r2SCAN+U gives Co8O3(PO4)4Cl (space group P1) a calculated minimum direct band gap of 1.73 eV.